First-principles data

* Nb3Mn2Ru (P4/mmm, No. 123): r2SCAN meta-GGA nearest neighbours (Nb–Mn) 2.63 Å, nearest neighbours (Nb–Ru) 2.73 Å
* CsRhF6 (R-3, No. 148): r2SCAN meta-GGA nearest neighbours (Rh–F) 1.87 Å, nearest neighbours (Cs–F) 3.10 Å
* YAlGe (P-6m2, No. 187): r2SCAN meta-GGA nearest neighbours (Al–Ge) 2.43 Å, nearest neighbours (Y–Al) 3.16 Å
* Ba6RhPd2 (Pnnm, No. 58): r2SCAN meta-GGA nearest neighbours (Ba–Rh) 3.02 Å, nearest neighbours (Ba–Pd) 3.19 Å
* Sr3Rh3Cu8 (Immm, No. 71): r2SCAN meta-GGA nearest neighbours (Cu–Cu) 2.40 Å, nearest neighbours (Rh–Cu) 2.48 Å, nearest neighbours (Sr–Cu) 2.96 Å
* La2Pt3AuAl4 (P-4m2, No. 115): r2SCAN meta-GGA nearest neighbours (Pt–Al) 2.50 Å, nearest neighbours (Au–Al) 2.56 Å, nearest neighbours (La–Pt) 3.34 Å
* Pd2Cu2P (Ccc2): r2SCAN meta-GGA nearest neighbours (Cu–P) 2.29 Å, nearest neighbours (Pd–P) 2.36 Å
* RbCeCl4 (Pnma, No. 62): r2SCAN+U nearest neighbours (Ce–Cl) 2.88 Å, nearest neighbours (Rb–Cl) 3.22 Å
* Fr2LiCeCl6 (Fm-3m, No. 225): r2SCAN+U nearest neighbours (Li–Cl) 2.62 Å, nearest neighbours (Ce–Cl) 2.76 Å, nearest neighbours (Fr–Cl) 3.80 Å
* Ag2HgTeBr2 (Cmc2_1, No. 36): r2SCAN+rVV10 nearest neighbours (Hg–Te) 2.67 Å, nearest neighbours (Ag–Br) 2.69 Å
* Pd5GeSi (P4/mmm, No. 123): r2SCAN meta-GGA nearest neighbours (Pd–Si) 2.43 Å, nearest neighbours (Pd–Ge) 2.77 Å
* NaTl2GaI4 (P2/m, No. 10): r2SCAN+rVV10 nearest neighbours (Na–I) 3.23 Å, nearest neighbours (Ga–I) 3.26 Å, nearest neighbours (Tl–I) 3.45 Å
* Zr4Ti3 (P6_3/m, No. 176): r2SCAN meta-GGA nearest neighbours (Zr–Ti) 2.95 Å
* SrMgAg2Al (I-4m2, No. 119): r2SCAN meta-GGA nearest neighbours (Ag–Al) 2.72 Å, nearest neighbours (Mg–Ag) 2.72 Å, nearest neighbours (Sr–Ag) 3.43 Å
* Sc4Rh5Zn (P4/mmm): r2SCAN meta-GGA nearest neighbours (Rh–Zn) 2.66 Å, nearest neighbours (Sc–Rh) 2.72 Å
* Ti2PSe (R3m, No. 160): r2SCAN meta-GGA nearest neighbours (Ti–P) 2.43 Å, nearest neighbours (Ti–Se) 2.66 Å
* ZrNi5P2 (Immm): r2SCAN meta-GGA nearest neighbours (Ni–P) 2.13 Å, nearest neighbours (Zr–P) 2.77 Å
* MgNi4Sn6 (I-42m, No. 121): r2SCAN meta-GGA nearest neighbours (Ni–Sn) 2.52 Å, nearest neighbours (Mg–Sn) 3.06 Å
* Ti12Ga3Ge (Pmmm, No. 47): r2SCAN meta-GGA nearest neighbours (Ti–Ti) 2.49 Å, nearest neighbours (Ti–Ge) 2.81 Å, nearest neighbours (Ti–Ga) 2.82 Å
* Ba2SrAl2Si2 (Immm, No. 71): r2SCAN meta-GGA nearest neighbours (Al–Si) 2.52 Å, nearest neighbours (Ba–Si) 3.44 Å, nearest neighbours (Sr–Al) 3.51 Å
* Gd3AcV4O16 (C222, No. 21): r2SCAN meta-GGA nearest neighbours (V–O) 1.70 Å, nearest neighbours (Gd–O) 2.32 Å, nearest neighbours (Ac–O) 2.51 Å
* Sr2IrCuAl4 (Amm2): r2SCAN meta-GGA nearest neighbours (Cu–Al) 2.51 Å, nearest neighbours (Ir–Al) 2.53 Å, nearest neighbours (Sr–Ir) 3.09 Å, nearest neighbours (Sr–Cu) 3.12 Å
* Sr4InBi (Pmmn): r2SCAN meta-GGA nearest neighbours (Sr–In) 3.25 Å, nearest neighbours (Sr–Bi) 3.35 Å, nearest neighbours (Sr–Sr) 3.72 Å
* Ca4ScHf3As8 (R-3m, No. 166): r2SCAN meta-GGA nearest neighbours (Hf–As) 2.73 Å, nearest neighbours (Sc–As) 2.75 Å, nearest neighbours (Ca–As) 2.94 Å
* rutile-type zirconium dioxide (P4_2/mnm, No. 136): r2SCAN meta-GGA nearest neighbours (Zr–O) 2.10 Å
* Sr2YPd4Sb3 (P-4m2, No. 115): r2SCAN meta-GGA nearest neighbours (Pd–Sb) 2.64 Å, nearest neighbours (Y–Pd) 2.82 Å, nearest neighbours (Sr–Sb) 3.42 Å
* Zr9V4S (Cmcm, No. 63): r2SCAN meta-GGA nearest neighbours (Zr–S) 2.61 Å, nearest neighbours (V–V) 2.66 Å, nearest neighbours (Zr–V) 2.82 Å
* calcium ferrate(IV) (CaFeO3) (R-3c, No. 167): r2SCAN+U nearest neighbours (Fe–O) 1.92 Å, nearest neighbours (Ca–O) 2.35 Å
* Fr2SiS3 (C2/m, No. 12): r2SCAN+rVV10 nearest neighbours (Si–S) 2.07 Å, nearest neighbours (Fr–S) 3.51 Å
* Ca3Rh2As2 (Pbcm): r2SCAN meta-GGA nearest neighbours (Rh–As) 2.49 Å, nearest neighbours (Ca–Rh) 2.91 Å, nearest neighbours (Ca–As) 2.97 Å
* NaFeVTe3 (P2_1/m, No. 11): r2SCAN meta-GGA nearest neighbours (Fe–Te) 2.60 Å, nearest neighbours (V–Te) 2.76 Å, nearest neighbours (Na–Te) 3.19 Å
* Ca2MnRh3Ge4 (P-4m2, No. 115): r2SCAN meta-GGA nearest neighbours (Rh–Ge) 2.46 Å, nearest neighbours (Mn–Ge) 2.52 Å, nearest neighbours (Ca–Ge) 3.18 Å